Calculated properties

Compound, Symmetry, System, Theory, Remark, Result
NaYCo₄O₈, "F-43m, cubic", -, HSEsol, -, theoretical widest DOS gap near the Fermi level EF 3.987 eV; theoretical energy of the lowest unoccupied state relative to the highest occupied state 3.987 eV
Nb5Cr, Cmmm, "neutral Cr vacancy, 24-atom cell, Cr-rich", GGA-PBEsol, -, formation energy E_f 2.18 eV
Ca₂AlGeP, "P2₁/m, monoclinic", "V_Al[0], calculated in a cell of 30 atoms", MS-B86bl, "doubtful: the moment doesn't fit the electron count, so bands are partly filled on this k-mesh", M_tot per cell 0.592 μB; largest local magnetic moment (spin contribution) 0.137 μB
MgY₂Ag, "P4/mmm, tetragonal", -, r²SCAN, -, E_form -0.22 eV/atom